ScSbSeTe2, sheet, 2L, θ = 180°, Se aligned over a subsurface Te atom
functional: LDA
remark: doubtful
conduction band minimum below the vacuum level: 5.6 eV

Ga2SeS, sheet, bilayer, 180° twist, S on top of Ga
functional: LDA
remark: doubtful
conduction band minimum below the vacuum level: 3.9 eV

bismuth(III) sulfide, sheet, parallel-stacked bilayer, S on top of Bi
functional: PBEsol+D3(BJ)
conduction band minimum below the vacuum level: 5.1 eV

cadmium(II) chloride, sheet, parallel-stacked bilayer with Cl directly above non-interfacial Cl
functional: r2SCAN+rVV10
conduction band minimum below the vacuum level: 4.0 eV

Bi2Se2Te, sheet, two layers, parallel, Se over Te
functional: PBE0@PBE
conduction band minimum below the vacuum level: 4.4 eV

Cd2AsI, sheet, two layers, parallel, I over As
functional: revPBE+D3(BJ)+SOC
remark: doubtful
conduction band minimum below the vacuum level: 3.8 eV

indium monoselenide, sheet
functional: r2SCAN+rVV10
conduction band minimum below the vacuum level: 4.2 eV

tungsten disulphide, sheet
functional: PBE+D3(BJ)
conduction band minimum below the vacuum level: 3.8 eV

InS, sheet, two layers, parallel, S over In
functional: HSE06@PBE
conduction band minimum below the vacuum level: 4.4 eV

WSeTe, sheet, bilayer, 180° twist, Se on top of Te
functional: rev-vdW-DF2
remark: doubtful
conduction band minimum below the vacuum level: 3.4 eV

InGaS2, sheet, parallel-stacked bilayer with S directly above non-interfacial S
functional: HSE06+D3(BJ)
remark: doubtful
conduction band minimum below the vacuum level: 3.9 eV

WSSe, sheet, parallel-stacked bilayer, Se on top of W
functional: vdW-DF
remark: doubtful
conduction band minimum below the vacuum level: 5.2 eV

WTe2, sheet, two layers, turned 180°, Te over a hollow
functional: HSE
remark: doubtful: the step to a band edge, which was taken from another method's bands, may not hold here
conduction band minimum below the vacuum level: 3.4 eV

platinum diselenide, sheet, bilayer, 180° twist, Se on top of Se
functional: HSEsol
conduction band minimum below the vacuum level: 4.5 eV

Bi2Te2Se, sheet, two layers, parallel, Te over Se
functional: PBE+D3(BJ)
conduction band minimum below the vacuum level: 4.6 eV

CaCl2, sheet, two layers, parallel, Cl over Ca
functional: HSE06@PBE
conduction band minimum below the vacuum level: 1.8 eV

ScGe2SbS5, sheet
functional: GGA-PBEsol
remark: doubtful
conduction band minimum below the vacuum level: 5.6 eV

Sb2SeTe2, sheet, parallel-stacked bilayer, Se on top of Te
functional: HSE06@PBE
remark: doubtful
conduction band minimum below the vacuum level: 3.8 eV

tin(IV) sulfide, sheet
functional: GGA-PBE
conduction band minimum below the vacuum level: 5.2 eV

titanium diselenide, sheet, parallel-stacked bilayer, Se on top of Ti
functional: WC
remark: doubtful
conduction band minimum below the vacuum level: 5.9 eV

tungsten diselenide, sheet, bilayer, 180° twist, Se on top of Se
functional: r²SCAN
conduction band minimum below the vacuum level: 3.6 eV

WSTe, sheet, two layers, parallel, S over Te
functional: optB86b-vdW
remark: doubtful
conduction band minimum below the vacuum level: 3.3 eV

BSb, sheet, two layers, parallel, Sb over B
functional: LDA
remark: doubtful
conduction band minimum below the vacuum level: 4.6 eV

gallium(II) sulfide, sheet, bilayer, 180° twist, S on top of Ga
functional: PBE+D3(BJ)
conduction band minimum below the vacuum level: 3.9 eV